Simulation summary

Crystal; Method; Remark; Radius of the largest interstitial hole, to the nearest nucleus [Å]
Σ7 (111) twist grain boundary in diamond-cubic C; DFT-r2SCAN; -; 1.69
the (-121) twin boundary in monoclinic HfO2; DFT-r2SCAN; -; 2.50
Σ3 (110)/(114)[11̄0] asymmetric tilt grain boundary in fcc Ag; DFT-r2SCAN; -; 2.18
antiphase boundary on (0 0 1) with displacement vector 1/2[1 -1 0] in L12 Al3Li; DFT-r2SCAN; -; 2.00
asymmetric 40.5° grain boundary (5 -14 3)/(-5 -13 6) (Σ23) in CsCl-type ScAl; DFT-r2SCAN; may depend on the cell's size; 2.27
the asymmetric 81° grain boundary (-5 -3 -2)/(1 -3 6) in MnP-type RhSi; DFT-r2SCAN; -; 2.39
symmetric Σ33 (441) [11̄0] tilt boundary in bcc molybdenum; DFT-r2SCAN; -; 2.12
Σ51 (551)[1-10] symmetric tilt grain boundary in rock-salt TaC; DFT-r2SCAN; -; 2.12
the Σ19 (532)[-111] symmetric tilt grain boundary in diamond-cubic Si; DFT-r2SCAN; -; 2.77
Σ = 3 [11̄0] (221̄)//(001) asymmetrical tilt boundary in NaCl-type MgO; DFT-r2SCAN; -; 2.56
the Σ75 (7-51)[11-2] symmetric tilt grain boundary in bcc W; DFT-r2SCAN; -; 2.15
(426̄3) twin boundary in WC-type MoP; DFT-r2SCAN; -; 2.30
Σ41 (540)[001] symmetric tilt grain boundary in CsCl-type RhAl; DFT-r2SCAN; a lower structure may exist; 2.20
(103)[010] symmetric tilt grain boundary in θ-CuAl2; DFT-r2SCAN; -; 2.05
Σ5 (310)[001] symmetric tilt grain boundary in β-Sn; DFT-r2SCAN; "r2SCAN puts another bulk phase lower; a lower structure may exist; may depend on the cell's size; the boundary is a wide layer"; 2.56
the Σ77 (8-23)[11-2] symmetric tilt grain boundary in CsCl-type IrAl; DFT-r2SCAN; -; 2.26